Computed values

When H<sub>4</sub>LiNaPt in I-4m2 is calculated with DFT-PBE (remark: doubtful), the Δn (n<sub>e</sub> − n<sub>o</sub>) is -0.033.

When Nowotny–Juza lithium zinc arsenide is calculated with DFT (LDA), the Δn (n<sub>e</sub> − n<sub>o</sub>) is 0.000.

When zincblende cadmium sulphide in F-43m is calculated with DFT-PBEsol, the Δn (n<sub>e</sub> − n<sub>o</sub>) is 0.000. In experiments on CdS (P63mc), the size of the birefringence is 0.014 (single crystal, at 550 nm).

When Zn4Te3Se in P-43m is calculated with DFT-PBEsol, the Δn (n<sub>e</sub> − n<sub>o</sub>) is 0.000.

We ran DFT-PBE on Al<sub>3</sub>As<sub>4</sub>Ga in P-43m and found that its Δn (n<sub>e</sub> − n<sub>o</sub>) is 0.000.

When Zn4Te3S in P-43m is calculated with DFT-PBEsol, the Δn (n<sub>e</sub> − n<sub>o</sub>) is 0.000.